DFT results

According to DFT-r2SCAN, Li6Bi2SC4O16 (space group Fd-3) has a ρ_calc of 4.129 g/cm^3, a mean nearest-neighbor separation of 1.568 Å, a cell parameter a of 13.68 Å and a mean bond length between the Li site and its 6 nearest neighbours of 2.222 Å. At the DFT-PBEsol level, HfSTe (space group F-43m) shows a ρ_calc of 6.999 g/cm^3, a mean nearest-neighbor separation of 2.644 Å, a cell parameter a of 10.87 Å and a mean bond length between the Hf site and its 6 nearest neighbours of 2.701 Å. At the DFT-r2SCAN level, Hf5Se3S (space group Cm) shows a ρ_calc of 10.37 g/cm^3, a mean nearest-neighbor separation of 2.689 Å, a cell parameter a of 14.59 Å, a length of lattice vector b of 3.478 Å, a cell parameter along the c axis of 10.21 Å and a ∠(a, c) of the conventional cell of 134.1 degrees. At the DFT-r2SCAN level, YSi2 (space group Cmcm) shows a ρ_calc of 3.973 g/cm^3, a mean nearest-neighbor separation of 2.643 Å, a cell parameter a of 3.819 Å, a length of lattice vector b of 16.84 Å, a cell parameter along the c axis of 3.771 Å and a mean bond length between the Si site and its 12 nearest neighbours of 3.163 Å. In the lab, YSi2 (orthorhombic, distorted ThSi2 type, Imma) shows a density of 4.5 g/cm³. At the DFT-r2SCAN level, Sn3Cd5 (space group P4/mmm) shows a ρ_calc of 7.911 g/cm^3, a mean nearest-neighbor separation of 3.171 Å, a cell parameter a of 3.257 Å, a cell parameter along the c axis of 18.17 Å and a mean bond length between the Cd site and its 12 nearest neighbours of 3.223 Å. At the r2SCAN+rVV10 level, Mg2PbCdO4 (space group Pmm2) shows a ρ_calc of 5.616 g/cm^3, a mean nearest-neighbor separation of 2.062 Å, a cell parameter a of 5.733 Å, a length of lattice vector b of 5.803 Å, a cell parameter along the c axis of 3.842 Å and a mean bond length between the Pb site and its 4 nearest neighbours of 2.379 Å. According to DFT-r2SCAN, GaAl5P5As (space group Pmm2) has a ρ_calc of 2.879 g/cm^3, a mean nearest-neighbor separation of 2.380 Å, a cell parameter a of 3.895 Å, a length of lattice vector b of 3.895 Å, a cell parameter along the c axis of 16.52 Å and a mean bond length between the Al site and its 4 nearest neighbours of 2.387 Å. According to r2SCAN+D3(BJ), C6N4 (space group Pm-3m) has a ρ_calc of 3.284 g/cm^3, a mean nearest-neighbor separation of 1.426 Å, a cell parameter a of 5.060 Å and a minimum pair distance r_min around C sites of 1.426 Å. According to rev-vdW-DF2, NaHSe (space group C2/m) has a ρ_calc of 2.381 g/cm^3, a mean nearest-neighbor separation of 1.950 Å, a cell parameter a of 8.867 Å, a length of lattice vector b of 4.832 Å, a ∠(a, c) of the conventional cell of 112.4 degrees and a minimum pair distance r_min around Na sites of 2.873 Å. At the DFT-r2SCAN level, Hf2Al2BaO8 (space group P-3) shows a ρ_calc of 4.928 g/cm^3, a mean nearest-neighbor separation of 1.852 Å, a cell parameter a of 5.671 Å, a cell parameter along the c axis of 8.182 Å and a mean bond length between the Hf site and its 4 nearest neighbours of 1.943 Å. According to DFT-HSE06, ZrMgK2Se3S (space group C2/m) (ordered C2/m structure with 50% unlike-atom pairs) has a ρ_calc of 3.761 g/cm^3, a mean nearest-neighbor separation of 2.799 Å, a cell parameter a of 13.70 Å, a length of lattice vector b of 7.943 Å, a cell parameter along the c axis of 8.771 Å and a ∠(a, c) of the conventional cell of 121.1 degrees. At the DFT-r2SCAN level, TlTaO3 (space group Fd-3m) shows a ρ_calc of 9.464 g/cm^3, a mean nearest-neighbor separation of 2.149 Å, a cell parameter a of 10.68 Å and a mean bond length between the Tl site and its 6 nearest neighbours of 2.767 Å. In experiments on it, a = 10.66 Å (X-ray diffraction).